{"formula": "ZrN", "sg": "P63/mmc", "xc": "PBE", "D(E) averaged from about 0.2 eV below to about 0.2 eV above EF [states/eV per atom]": 0.250}
{"formula": "BiNbCl", "sg": "P3m1", "case": "two-dimensional crystal, 1-layer", "xc": "rev-vdW-DF2", "D(E) averaged from about 0.2 eV below to about 0.2 eV above EF [states/eV per atom]": 0.580}
{"formula": "Fe2Co", "sg": "Fmmm", "case": "(100) surface, 5.6 Å film", "xc": "PBEsol", "D(E) averaged from about 0.2 eV below to about 0.2 eV above EF [states/eV per atom]": 1.102, "degree of spin polarisation around EF [%]": -60.08, "highest spin magnetic moment among all atomic sites [Bohr magnetons]": 2.852}
{"formula": "VHf3Se8", "sg": "C2/m", "case": "two-dimensional crystal, 1-layer", "xc": "PBE+rVV10L", "remark": "doubtful", "D(E) averaged from about 0.2 eV below to about 0.2 eV above EF [states/eV per atom]": 0.492}
{"formula": "VHfS4", "sg": "P2/m", "case": "sheet, 1 layer", "xc": "r²SCAN+rVV10", "D(E) averaged from about 0.2 eV below to about 0.2 eV above EF [states/eV per atom]": 0.276, "degree of spin polarisation around EF [%]": 88.68, "highest spin magnetic moment among all atomic sites [Bohr magnetons]": 1.145}
{"formula": "YRuBi", "sg": "F-43m", "xc": "PBE", "D(E) averaged from about 0.2 eV below to about 0.2 eV above EF [states/eV per atom]": 1.314, "mean Fermi velocity ⟨vF⟩ [10⁵ m/s]": 3.191}
{"formula": "SnGe", "sg": "P6_3/mmc", "case": "(10-10) slab, thickness t = 14.2 Å", "xc": "PBE", "remark": "doubtful", "D(E) averaged from about 0.2 eV below to about 0.2 eV above EF [states/eV per atom]": 0.583}
{"formula": "Ta2Te", "sg": "P4/nmm", "xc": "LDA", "D(E) averaged from about 0.2 eV below to about 0.2 eV above EF [states/eV per atom]": 0.693}
{"formula": "SbNbS4", "sg": "P2/m", "case": "two-dimensional crystal, 2-layer slab", "xc": "r²SCAN+D3(BJ)-ATM+SOC", "D(E) averaged from about 0.2 eV below to about 0.2 eV above EF [states/eV per atom]": 0.171}
{"formula": "MoPI", "sg": "P63mc", "case": "sheet, 2 layers", "xc": "r2SCAN", "D(E) averaged from about 0.2 eV below to about 0.2 eV above EF [states/eV per atom]": 0.484}
{"formula": "NbTa2N3", "case": "(10-10) thin film, ≈14-Å-thick layer, indices in the ordered crystal's lattice basis", "xc": "PBEsol", "D(E) averaged from about 0.2 eV below to about 0.2 eV above EF [states/eV per atom]": 0.397}
{"formula": "FeMnV2", "sg": "P4/mmm", "xc": "optB88-vdW", "D(E) averaged from about 0.2 eV below to about 0.2 eV above EF [states/eV per atom]": 0.951, "mean Fermi velocity ⟨vF⟩ [10⁵ m/s]": 2.537, "degree of spin polarisation around EF [%]": 42.63, "highest spin magnetic moment among all atomic sites [Bohr magnetons]": 0.616}
{"formula": "HfN", "sg": "P63/mmc", "case": "(10-10) surface, 13.6 Å film", "xc": "PBE", "D(E) averaged from about 0.2 eV below to about 0.2 eV above EF [states/eV per atom]": 0.336}
{"formula": "ZrHfCN", "sg": "R3m", "xc": "r2SCAN", "D(E) averaged from about 0.2 eV below to about 0.2 eV above EF [states/eV per atom]": 0.226, "mean Fermi velocity ⟨vF⟩ [10⁵ m/s]": 8.956}
{"formula": "WGeSi", "sg": "Cmmm", "xc": "revPBE", "D(E) averaged from about 0.2 eV below to about 0.2 eV above EF [states/eV per atom]": 0.172}
{"formula": "AlRu2Nb", "sg": "P4/mmm", "xc": "PBE", "D(E) averaged from about 0.2 eV below to about 0.2 eV above EF [states/eV per atom]": 0.312, "mean Fermi velocity ⟨vF⟩ [10⁵ m/s]": 4.393, "VRH shear modulus G [GPa]": 108.2, "Young's modulus (Voigt–Reuss–Hill average) [GPa]": 279.1, "stiffness matrix element C11 [GPa]": 359.6, "stiffness matrix element C12 [GPa]": 151.0}
{"formula": "WSiC2", "sg": "P63mc", "case": "(11-20) surface, 4.7 Å film", "xc": "PBE", "remark": "doubtful", "D(E) averaged from about 0.2 eV below to about 0.2 eV above EF [states/eV per atom]": 0.328}
{"formula": "Li", "case": "(11-20) film, about 8 Å thick, with Y for the outermost Li", "xc": "PBE", "D(E) averaged from about 0.2 eV below to about 0.2 eV above EF [states/eV per atom]": 1.398}
{"formula": "WMo3", "sg": "Cmmm", "xc": "PW91", "D(E) averaged from about 0.2 eV below to about 0.2 eV above EF [states/eV per atom]": 0.586, "mean Fermi velocity ⟨vF⟩ [10⁵ m/s]": 7.402}
{"formula": "HfTiSi2", "case": "(010) film, about 10 Å thick (on the ordered crystal's own axes)", "xc": "PBE", "D(E) averaged from about 0.2 eV below to about 0.2 eV above EF [states/eV per atom]": 0.708}
{"formula": "MgAgAs-type SnAuLu", "case": "(1 1 0) slab, thickness t = 11.8 Å", "xc": "r2SCAN", "D(E) averaged from about 0.2 eV below to about 0.2 eV above EF [states/eV per atom]": 0.370}
{"formula": "L12 FeNi3", "case": "(1 1 1) slab, thickness t = 6.1 Å", "xc": "WC", "D(E) averaged from about 0.2 eV below to about 0.2 eV above EF [states/eV per atom]": 0.942, "degree of spin polarisation around EF [%]": -66.97, "highest spin magnetic moment among all atomic sites [Bohr magnetons]": 2.979}
{"formula": "Fe2CsAs2", "sg": "I4/mmm", "case": "(1 0 1) slab, thickness t = 7.2 Å", "xc": "PW91", "D(E) averaged from about 0.2 eV below to about 0.2 eV above EF [states/eV per atom]": 0.747, "degree of spin polarisation around EF [%]": -45.58, "highest spin magnetic moment among all atomic sites [Bohr magnetons]": 2.395}
{"formula": "TiZrP2Cl2", "sg": "Pmm2", "case": "two-dimensional crystal, 1-layer", "xc": "LDA", "D(E) averaged from about 0.2 eV below to about 0.2 eV above EF [states/eV per atom]": 0.155}